DFT results

RhAl₈ (100) (I4/mmm) (16.8-Å-thick slab) was studied in DFT-PBEsol, where its density of states N(E) averaged over approximately EF ± 0.2 eV equals 0.469 states/eV per atom. Within mBEEF, Pd₃In (100) (Pmmn) (6.9-Å-thick slab) is found to have a density of states N(E) averaged over approximately EF ± 0.2 eV of 0.433 states/eV per atom. The (100) surface of FePt2Ni (I-4m2) (3.7 Å film) was studied in DFT (r2SCAN), where its density of states N(E) averaged over approximately EF ± 0.2 eV equals 0.872 states/eV per atom and its maximum site-projected spin moment equals 3.452 μB. Au₃GaSn (010) (P2₁/m) (8.4-Å-thick slab) was studied in r2SCAN-L, where its density of states N(E) averaged over approximately EF ± 0.2 eV equals 0.362 states/eV per atom. MnP-type tungsten phosphide was studied in hybrid DFT (HSE06), where its density of states N(E) averaged over approximately EF ± 0.2 eV equals 0.275 states/eV per atom. NiWP₂ (101̄0) (P6₃/mmc) (8.6-Å-thick slab) was studied in DFT-PBEsol, where its density of states N(E) averaged over approximately EF ± 0.2 eV equals 0.567 states/eV per atom. Y₂ZnSn (010) (P2₁/m) (8.4-Å-thick slab) was studied in DFT (LDA), where its density of states N(E) averaged over approximately EF ± 0.2 eV equals 0.971 states/eV per atom. YPd₂Si₂ (I4/mmm) was studied in MS-PBEl, where its density of states N(E) averaged over approximately EF ± 0.2 eV equals 0.503 states/eV per atom. Ir₅Rh (110) (Amm2) (4.6-Å-thick slab) was studied in BLYP (remark: doubtful), where its density of states N(E) averaged over approximately EF ± 0.2 eV equals 1.588 states/eV per atom. Within hybrid DFT (HSE06), Hf₂Ru (P4/mmm) is found to have a density of states N(E) averaged over approximately EF ± 0.2 eV of 0.542 states/eV per atom. The (010) surface of HfZr2TiN4 (C2/m) (6.3 Å film) was studied in r2SCAN+D3(BJ), where its density of states N(E) averaged over approximately EF ± 0.2 eV equals 0.470 states/eV per atom. TaRhNiCu (100) (I4̄m2) (3.8-Å-thick slab) was studied in HSE12s, where its density of states N(E) averaged over approximately EF ± 0.2 eV equals 0.672 states/eV per atom.